formula & case & theory & remark & transition level above valence band of GaN (0/-1) [eV] & transition level below conduction band of GaN (0/-1) [eV] & transition level above valence band of amorphous Al2O3 (0/-1) [eV] & transition level below conduction band of amorphous Al2O3 (0/-1) [eV] & transition level above valence band of GaN (0/-2) [eV] & transition level below conduction band of GaN (0/-2) [eV] \\
\hline
Ga substituting for Al near the interface of Al2O3 on GaN(0001) & Ga-face (0001) GaN/a-Al2O3 interface 1, site 4.8 Å into the Al2O3, bonded to 4 O & HSE & one site in one model; one charge is only metastable; the glass itself may hold the carrier; this method missed its lab check & 3.90 & -0.69 & 4.83 & 0.61 & 3.43 & -0.22 \\